Computed values

## orthorhombic ScIn₃GaN₅ (space group Imm2, orthorhombic), (100) facet, 6.9 Å slab
PBEsol results
remark: doubtful: the cells may differ in a second way, such as a distortion that only some of them made, so their differences needn't come from the stated change
surface energy: 1.40 J m⁻²

## C40 chromium disilicide (space group P6₂22, hexagonal), Y_Cr, 1-in-9 replacement
HSE06 results
remark: doubtful
theoretical energy gap between occupied and unoccupied states: 0.000 eV
net spin magnetic moment per cell: 0.500 Bohr magnetons
maximum local spin moment: 1.297 Bohr magnetons

## tetragonal LaAg₃Al (space group I4mm, tetragonal)
PET-OMAD-S (machine-learned potential) results
remark: doubtful: it relaxed to a cell whose proportions differ from the given one's by over 8%
elastic stiffness coefficient c11: 71.93 GPa
elastic stiffness coefficient c12: 75.84 GPa
elastic stiffness coefficient c13: 71.75 GPa
elastic stiffness coefficient c33: 106.5 GPa
elastic stiffness coefficient c44: 25.11 GPa

## TaMo2CrN2 (space group P4mm), Nb substituting for Ta, 1 in 4
PBEsol results
ΔE_sub: 0.03 eV

## triclinic Ta₂W₂S₇Te (space group P1, triclinic)
r2SCAN+D3(BJ) results
mean density of states in a window of roughly ±0.4 eV centred on E_F: 0.427 states/eV per atom

## La5Zn4Al (space group P4/mmm), (101) surface, 10.9 Å film
v2-sregTM results
theoretical E_g: 0.00 eV

## Bi3InSe6 (space group Cmc21), Sn substituting for In, 1 in 4
r2SCAN results
ΔE_sub: 1.11 eV

## Mg2BiN (space group R-3m), (11-20) surface, 6.6 Å film
r2SCAN results
ionization potential (IP): 3.84 eV

## tetragonal Ca₂Pd₄SnSi₃ (space group P4̄m2, tetragonal), Al_Si (5-fold site), 1-in-12 replacement
HSE06 results
remark: doubtful: it includes the strain energy of another functional's geometry
ΔE_sub: 0.03 eV

## tetragonal TaNbSe₈ (space group P422, tetragonal), (100) facet, 5.9 Å slab
r2SCAN results
mean density of states in a window of roughly ±0.2 eV centred on E_F: 0.270 states/eV per atom

## tetragonal Lu₂Ni₂In (space group P4/mbm, tetragonal)
r2SCAN results
remark: doubtful
mean density of states in a window of roughly ±0.2 eV centred on E_F: 0.579 states/eV per atom

## tetragonal CeCu₂Si₂ (space group I4/mmm, tetragonal), (100) facet, 4.0 Å slab
PET-OMat-S (machine-learned potential) results
surface energy: 1.37 J m⁻²